According to PET-MAD-S 1.6 (machine-learned potential), Ca2BiCl in P3m1 has an incompressibility of 25 GPa.